Calculated properties

When monoclinic La$_{2}$YLuO$_{6}$ (space group P2$_{1}$/c) is calculated with DD-PBE0, the calculated max. energy gap near E$_{F}$ is 6.897 eV and the calculated energy separation between the highest filled and lowest empty states is 6.897 eV. When a neutral Sn interstitial in triclinic Sn$_{3}$Ge$_{3}$Si$_{8}$ (space group P1) (42-site supercell, all Δμ = 0 relative to the elemental phases) is calculated with DFT (r2SCAN) (remark: doubtful: it includes the strain energy of another functional's geometry), the formation enthalpy is 3.84 eV. We ran DFT (r2SCAN) on the (110) surface of tetragonal Hf$_{2}$Au$_{3}$Cu (space group P4mm) (7.4 Å thick layer) and found that its calculated VBM–CBM gap is 0.00 eV. We ran HSE12s on the (10-10) surface of Sc3Ru3BP2 (space group P-62m) (16.9 Å film) and found that its electronic density of states near the Fermi level (within about 0.2 eV) is 0.241 states/eV per atom. When P on the N site (site 1 of 3) in hexagonal ordered W$_{0.4}$Mo$_{0.6}$N (space group P$\bar{6}$m2) (dopant: P, 6.67%) is calculated with HSE12, the electronic density of states near the Fermi level (within about 0.4 eV) is 0.293 states/eV per atom. When Cd on the Al site in gadolinium aluminate perovskite (dopant: Cd, 25%) is calculated with DFT (r2SCAN), the M$_{tot}$ per cell is 27 Bohr magnetons and the max. atomic spin moment m$_{s}$ is 6.755 Bohr magnetons. When L12 Ni$_{3}$Ge is calculated with PET-OMat-S (machine-learned potential), the mean atomic volume is 11.4 Å^3/atom. When the (110) surface of monoclinic Au$_{2}$Ag$_{7}$Ga$_{2}$ (space group C2/m) (9.3 Å thick layer) is calculated with hybrid DFT (HSE06), the work function Φ is 4.39 eV. We ran DFT (PBEsol) on the (11$\bar{2}$0) surface of rhombohedral Pb$_{2}$CdSn$_{2}$S$_{5}$ (space group R$\bar{3}$m) (4.1 Å thick layer) and found that its ionization potential (IP) is 4.85 eV. We ran HSE12 on the (010) surface of MgSnZn2O4 (space group Cm) (6.7 Å film) and found that its electron affinity is 1.81 eV. When trigonal W$_{2}$CrSe$_{4}$Te$_{2}$ (space group P3m1) is calculated with rVV10 (remark: not the ground state; doubtful), the calculated max. energy gap near E$_{F}$ is 0.624 eV and the calculated energy separation between the highest filled and lowest empty states is 0.624 eV. When a neutral H vacancy (site 2 of 3) in LiH3NI (space group P21) (48-atom cell) is calculated with r²SCAN+D3(BJ) (remark: doubtful), the max. atomic spin moment m$_{s}$ is 0.312 Bohr magnetons.